Calculated properties

compound & system & theory & remark & log10 of the reaction rate per free site in s⁻¹ from the gas at 1 Torr and 100 °C & log10 of the reaction rate per free site in s⁻¹ from the gas at 1 Torr and 200 °C & log10 of the reaction rate per free site in s⁻¹ from the gas at 1 Torr and 300 °C & log10 of the reaction rate per free site in s⁻¹ from the gas at 1 Torr and 400 °C \\
\hline
SiO2(101) surface (α-cristobalite) bearing 4.9 OH/nm² as single silanols & reaction O-Y(MeCp)2* + O3 → O-Y(MeCp)(MeCpO3)* (oxidant's insertion; following O-H* + Y(MeCp)3 → O-Y(MeCp)2* + MeCpH; the grafted Y is bonded to one O and one OH of the surface), 1.63 nm² surface cell & transition-state theory on RPBE//r²SCAN+rVV10 & not checked against measurements; one determinant describes ozone poorly & 0.2 & 0.3 & 0.4 & 0.5 \\